orthorhombic ZnThO<sub>3</sub> (Pnma, no. 62); r2SCAN meta-GGA; calculated E<sub>gap</sub> 3.96 eV
α-As<sub>2</sub>Te<sub>3</sub> (C2/m, no. 12); HSE06 hybrid DFT; calculated smallest direct band-gap energy E<sub>g</sub>,dir 0.88 eV [lab value: band gap 1.0 eV (298 K)]
monoclinic LaYTiO<sub>5</sub> (P2<sub>1</sub>/c, no. 14); r2SCAN meta-GGA; formation enthalpy -3.70 eV per atom
tetragonal Ca<sub>2</sub>La<sub>2</sub>NiTi<sub>2</sub>N<sub>6</sub> (I4/mmm, no. 139); r2SCAN meta-GGA; magnetization M 0.00 μB per atom